First-principles data

According to BLYP, CoMoSi [P-62m] (at 3 GPa) has a calculated energy band gap of 0.0 eV.
According to HSE06, tetragonal barium peroxide [I4/mmm] has a calculated energy band gap of 3.8 eV.